crystal & method & remark & result \\
\hline
lithium-doped ZnSe containing 25 mol% MgSe, with a dopant concentration of 10^17.3 cm⁻³, grown at 1000 °C and anion share 0.8 & VASP (PBEsol with hybrid band edges) & - & thermal ionisation energy of the acceptor 0.155 eV; chemical-potential supersaturation -0.792 eV \\
WS2, doped with 10^19.9 cm⁻³ Nb, grown at 900 °C with anion share 0 & HSE06 with charged-cell correction & - & thermal ionisation energy of the acceptor 0.177 eV \\
GaN containing 10^15.8 Mg atoms/cm³, grown at 1400 °C and anion richness 1 (0 = anion-poor, 1 = anion-rich) & HSE (33% exact exchange) & - & thermal ionisation energy of the acceptor 0.461 eV \\
CuGaSe$_{2}$ doped with zinc (10^16 atoms/cm³) and silver (10^20.7 atoms/cm³), grown in 10^0 bar of hydrogen at 950 °C (anion share 1, copper share 1) and subsequently heat-treated at 400 °C & our DFT code (r2SCAN) & - & thermal ionisation energy of the acceptor 0.0408 eV \\
GeO$_{2}$ containing 10^17 Al atoms/cm³, grown at 900 °C and anion richness 1 (0 = anion-poor, 1 = anion-rich) & VASP (PBEsol with hybrid band edges) & - & thermal ionisation energy of the acceptor 0.313 eV \\
crystal of Ga$_{2}$O$_{3}$ with magnesium doping of 10^18 per cm³, thermally annealed at 950 °C following 950 °C growth at anion share 1 under hydrogen at 10^0 bar & our DFT code (r2SCAN) & hydrogen from H2 or its compound with the anion, whichever gives it the lower chemical potential & thermal ionisation energy of the acceptor 0.385 eV \\
crystal of Cu$_{2}$O with sodium doping of 10^15 per cm³, thermally annealed at 500 °C following 500 °C growth at anion share 0.6 under hydrogen at 10^0 bar & VASP (PBEsol) & hydrogen from H2 or its compound with the anion, whichever gives it the lower chemical potential & thermal ionisation energy of the acceptor 0.145 eV; decimal logarithm of the compensation charge density in cm⁻³ 12.75 \\
lithium-doped ZnO with a dopant concentration of 10^17 cm⁻³, grown at 1100 °C with anion share 0.9 and a hydrogen partial pressure of 10^−2 bar & HSE (33% exact exchange) with charged-cell correction & hydrogen from H2 or its compound with the anion, whichever gives it the lower chemical potential & thermal ionisation energy of the acceptor 0.499 eV \\
zinc-doped GaAs containing 50 mol% GaSb, with a dopant concentration of 10^19.3 cm⁻³, grown at 550 °C and anion share 0.3 & HSE (33% exact exchange) with PBEsol spin-orbit shift & - & thermal ionisation energy of the acceptor 0.0171 eV \\
cadmium-doped GaSe containing 30 mol% InSe, with a dopant concentration of 10^16.25 cm⁻³, grown at 460 °C and anion share 1 & HSE06 defect energies with PBEsol spin-orbit shift & - & thermal ionisation energy of the acceptor 0.221 eV \\
CuGaS2, doped with 10^20 cm⁻³ Zn, grown at 950 °C with anion share 1 and copper share 1 & HSE (33% exact exchange) & - & thermal ionisation energy of the acceptor 0.0851 eV \\
niobium-doped WSe$_{2}$ containing 20 mol% WS$_{2}$, with a dopant concentration of 10^20.7 cm⁻³, grown at 1100 °C and anion share 0.65 & HSE06 with charged-cell correction & - & thermal ionisation energy of the acceptor 0.147 eV \\
ZnTe containing 10^17.62 P atoms/cm³, grown at 1000 °C and anion richness 0.31 (0 = anion-poor, 1 = anion-rich) & HSE (33% exact exchange) & - & thermal ionisation energy of the acceptor 0.0447 eV \\
magnesium-doped CuScO$_{2}$ with a dopant concentration of 10^17.41 cm⁻³, annealed at 490 °C after growth at 490 °C, an anion share of 0.42, a copper share of 0 and a hydrogen partial pressure of 10^0 bar & HSE06 with PBEsol spin-orbit and vibrational shifts & hydrogen from H2 or its compound with the anion, whichever gives it the lower chemical potential & thermal ionisation energy of the acceptor 0.256 eV \\
WSe$_{2}$ containing 10^20.3 Nb atoms/cm³, grown at 950 °C and anion richness 0.7 (0 = anion-poor, 1 = anion-rich) & HSE06 with PBEsol spin-orbit shift & - & thermal ionisation energy of the acceptor 0.139 eV \\
crystal of GaAs with zinc doping of 10^17.44 per cm³, thermally annealed at 600 °C following 600 °C growth at anion share 0.4 under hydrogen at 10^−4 bar & HSE (33% exact exchange) with charged-cell correction & - & thermal ionisation energy of the acceptor 0.0236 eV \\